Compound, Symmetry, System, Method, Cohesive stress at a rigid separation of 2.2 Å [GPa]
Ru, P63/mmc, "cleavage through a sheet of Nb on Ru sites in the (0001) plane, 3.95 Nb per nm² or 1 per 4 primitive cells of the plane, neutral cell, cut between atomic planes 2.13 Å apart", r²SCAN, 7.87